DFT results

Q: What does PBEsol+U give for a substitutional S impurity at the C site in 211 MAX phase AlCTi₂ (1-in-8 replacement)?
A: The density of states within about 0.4 eV of the Fermi level is 0.424 states/eV per atom.

Q: What does r2SCAN+SOC give for a neutral Zr vacancy in Hf₅N₆Zr [R32] (48-atom cell, chemical potentials of the pure elements) (remark: doubtful: it includes the strain energy of another functional's geometry)?
A: The formation energy is 3.56 eV.

Q: What does DFT (r2SCAN) give for the (110) surface of HfTaMn2 [P4/mmm] (4.3 Å film) (remark: doubtful: it includes the strain energy of another functional's geometry)?
A: The surface energy is 2.17 J/m².

Task: estimate the r2SCAN+SOC result for a (101̄0)-oriented Ga₃Ge₂Y₃Zn surface [P6̄2m] (t_film = 6.1 Å) (remark: doubtful: it includes the strain energy of another functional's geometry).
Answer: surface energy 1.02 J/m²